Calculated properties

Calculations on the band of the bend of OH bonded to Si (mixed with the Si-O stretch of OH bonded to Si; motion of the slab's own bonds; the 3rd highest in wavenumber of 3 such; one mode per cell) at the reacting site before the step Mg-O-H* + HfCl4 → Mg-O-HfCl3* + HCl (earlier: MgCp2 binds at O-H and loses Cp as CpH, then H2O replaces the grafted group's Cp with OH, releasing CpH) on α-cristobalite SiO2(101) slab bearing 4.9 single silanols (≡Si-OH) per square nanometer of surface (1.6 nm² cell) with PBEsol (remark: not checked against measurements; other bonds also changed, which the equation doesn't show) yield an out-of-plane IR intensity per cell of 8.9 km/mol.